DFT results

KIBr6 (space group C2/m, no. 12), barium-for-potassium substitution, substituted fraction x = 1/4 by MS-PBEl (remark: doubtful: it includes the strain energy of another functional's geometry) -> energy of substitution -1.9 eV
MnAl (space group P4/mmm) by DFT (PBEsol) -> mean atomic volume 13 A^3/atom
BaCaMg (space group C2/m, no. 12), lead-for-magnesium substitution, substituted fraction x = 1/12 by DFT (PBEsol) (remark: doubtful: the average over energy may be far from the value at the Fermi level itself, and can even change the other way) -> electronic density of states near the Fermi level (within about 0.4 eV) 1.196 states/eV per atom
RhAl8 (space group I4/mmm), (100) surface, 8.4 Å film by r2SCAN meta-GGA -> calculated band gap 0.0 eV
Co6SiGe2 (space group P-62m, no. 189) by PBEsol+DMFT -> largest long-lived d-shell local moment in the paramagnetic state 0.522 μB, largest instantaneous d-shell moment m_inst 1.478 μB
Ti8Pd2CoCu (space group C2/m, no. 12) by OFR2 (remark: doubtful: it includes the strain energy of another functional's geometry) -> Ti4PdCu–Ti4PdCo mixing energy (Cmmm endmembers as reference) 5.973 meV atom⁻¹
CaRh2In (space group R-3m, no. 166) by DFT (PBEsol) -> electronic density of states near the Fermi level (within about 0.4 eV) 0.865 states/eV per atom
Ba2In2Bi2P (space group C2/m, no. 12) by DFT (PBEsol) -> mean atomic volume 32 A^3/atom
BaAlP2O8 (space group P-3m1), neutral P vacancy, 36-atom cell, from the pure elements by r2SCAN meta-GGA -> ΔEf 14.7 eV
MgSnGe2O6 (space group R3, no. 146), ultrathin sheet, number of layers: 1 by rVV10 (remark: doubtful) -> valence band maximum below the vacuum level 5.9 eV
ZrSn3Se8 (space group P-1, no. 2), sulfur-for-selenium substitution (site 1 of 4), substituted fraction x = 1/16 by r²SCAN+rVV10 -> cell parameter a 3.801 Å, b-axis length 6.631 Å, c 12.96 Å, mean distance between the dopant and its 3 nearest neighbours 2.592 Å, lattice volume change on a per-atom basis -0.603 %
HfIrAl5 (space group P4/mmm, no. 123), neutral iridium-on-aluminum antisite (11-fold site), 56-atom simulation cell by r²SCAN-L -> electronic density of states near the Fermi level (within about 0.4 eV) 0.313 states/eV per atom
Pb6S4SeTe (space group Cm, no. 8), neutral vacant lead site (next to 1 S, 2 Se and 2 Te), 36-atom simulation cell by r²SCAN+rVV10 -> mean radial displacement of the defect's first coordination shell (positive outward) -0.232 Å, max. displacement of host atoms 0.828 Å
α-tellurium dioxide (space group P41212, no. 92), (101) surface, 8.1 Å thick layer by SevenNet-l3i5 (machine-learned potential) -> surface formation energy 0.3 J m⁻²
MgY8S4 (space group C2/m, no. 12), neutral magnesium-on-yttrium antisite (site 1 of 2), 26-atom simulation cell by HSE06 hybrid DFT -> electronic density of states near the Fermi level (within about 0.4 eV) 0.545 states/eV per atom
La4PtPd3 (space group Pmm2, no. 25), neutral palladium-on-platinum antisite, 32-atom simulation cell by SOGGA11 -> electronic density of states near the Fermi level (within about 0.4 eV) 0.775 states/eV per atom